Calculated properties

crystal & functional & remark & thermochemical reaction threshold ΔE(0 K) [eV] \\
\hline
the gas-phase dissociative ionization e⁻ + WHCl3 → WCl3 + H⁺ + 2 e⁻ & PBE0-D3(BJ)//ωB97X-D3(BJ) & not checked against measurements & 16.36 \\
the gas-phase dissociative ionization e⁻ + GeFI → GeF + I⁺ + 2 e⁻ & B2GP-PLYP-D3(BJ)//ωB97X-D3(BJ) & not checked against measurements & 13.17 \\